DFT results

* nitrogen incorporated in place of oxygen in an amorphous InGaZnO₄ network quenched at 3 kelvin per picosecond, averaged over sites: DD-PBE0 (remark: a learned potential made the glass; not checked against measurements, and a related check on crystals missed; a single hole may be bound too weakly) donor ionization energy (+/0) 1.35 eV, E_c − ε(0/-) 1.35 eV, ε(+/0) − E_v 2.18 eV, acceptor ionization energy (0/-) 2.19 eV